ZB gallium arsenide, N(As)–Vac(As) center, defect charge +3, Cs point symmetry
functional: RPBE at r2SCAN's lattice
shortest N–Ga bond length at the defect (64-site supercell, single k-point): 1.976 Å

zinc-blende gallium phosphide, N(P)–Vac(P) center, defect charge +3, Cs point symmetry
functional: RPBE at r2SCAN's lattice
shortest N–Ga bond length at the defect (64-site supercell, single k-point): 1.961 Å